{"compound": "half-Heusler TiPtGe", "space_group": "F-43m", "system": "bismuth substitutional on germanium, 1 in 8", "method": "MACE-MPA-0 (machine-learned potential)", "ΔE_sub [eV]": 1.53}
{"compound": "SiGe", "space_group": "P-6m2", "system": "Mn substituting for Si, 1 in 18", "method": "r2SCAN", "remark": "doubtful: it includes the strain energy of another functional's geometry", "ΔE_sub [eV]": 1.53}
{"compound": "trigonal HfZrS3Te", "space_group": "P3m1", "system": "tantalum substitutional on hafnium, 1 in 4", "method": "PET-OMAD-S (machine-learned potential)", "remark": "doubtful: it includes the strain energy of another functional's geometry", "ΔE_sub [eV]": 2.06}
{"compound": "stannite copper cadmium tin selenide", "system": "indium substitutional on tin, 1 in 4", "method": "PBEsol", "ΔE_sub [eV]": -0.27}
{"compound": "tetragonal tungsten disilicide", "space_group": "I4/mmm", "system": "gallium substitutional on silicon, 1 in 18", "method": "revPBE", "ΔE_sub [eV]": 0.62}
{"compound": "monoclinic BiIn2SbTe6", "space_group": "Cm", "system": "cadmium substitutional on indium (site 2 of 2), 1 in 6", "method": "PBE+D3(BJ)", "ΔE_sub [eV]": 0.23}
{"compound": "gamma-indium monoselenide", "system": "germanium substitutional on indium (site 1 of 2), 1 in 14", "method": "vdW-DF2", "remark": "doubtful: it includes the strain energy of another functional's geometry", "ΔE_sub [eV]": 1.12}
{"compound": "tetragonal Pt3Al", "space_group": "P4/mbm", "system": "nickel substitutional on platinum (site 1 of 3), 1 in 24", "method": "PBEsol", "ΔE_sub [eV]": 0.22}
{"compound": "Ge6Si", "space_group": "P1", "system": "Sb substituting for Ge (site 1 of 12), 1 in 24", "method": "optB88-vdW", "remark": "doubtful: it includes the strain energy of another functional's geometry", "ΔE_sub [eV]": 0.61}
{"compound": "trigonal Cr3TaCN3", "space_group": "P3m1", "system": "boron substitutional on carbon, 1 in 4", "method": "PBEsol", "ΔE_sub [eV]": 0.53}
{"compound": "monoclinic Pb2SnS3", "space_group": "P2_1/m", "system": "silver substitutional on lead (site 2 of 2), 1 in 8", "method": "PBEsol", "remark": "doubtful: it includes the strain energy of another functional's geometry", "ΔE_sub [eV]": 1.27}
{"compound": "GeBi2Te4", "system": "titanium substitutional on bismuth (site 2 of 2) in a sheet, 1 in 8", "method": "r2SCAN", "remark": "doubtful: it includes the strain energy of another functional's geometry", "ΔE_sub [eV]": -1.10}
{"compound": "trigonal ordered GaTe0.75Se0.25", "space_group": "P-3m1", "system": "antimony substitutional on tellurium (site 3 of 3), 1 in 18", "method": "PBE+D3(BJ)", "remark": "doubtful", "ΔE_sub [eV]": 1.01}
{"compound": "InGaAlN3", "space_group": "P3m1", "system": "Hg substituting for In (site 1 of 2), 1 in 6", "method": "PBEsol", "ΔE_sub [eV]": 2.90}
{"compound": "tetragonal Ba3In2O5F2", "space_group": "I4/mmm", "system": "cadmium substitutional on indium, 1 in 4", "method": "vdW-DF-cx", "remark": "doubtful: it includes the strain energy of another functional's geometry", "ΔE_sub [eV]": 2.44}
{"compound": "C15 CaPt2", "space_group": "Fd-3m", "system": "hafnium substitutional on calcium, 1 in 8", "method": "optB88-vdW", "remark": "doubtful: it includes the strain energy of another functional's geometry", "ΔE_sub [eV]": 1.41}